First-principles data

crystal; case; theory; remark; ¹⁷O NMR quadrupolar coupling parameter C_Q [MHz]
low-density amorphous InGaZnO4 (5.24 g/cm³); "O atom (bonded to 3 In and 1 Ga; 3.19 Å from the defect) at an O vacancy (charge 0; the missing O was bonded to 1 In, 1 Ga and 1 Zn; nearest metals Zn at 1.6 Å, Ga at 1.8 Å, In at 2.5 Å, Zn at 2.6 Å and In at 3.1 Å)"; LAK on r2SCAN geometries; "such values missed their lab check; a learned potential made the glass"; -3.73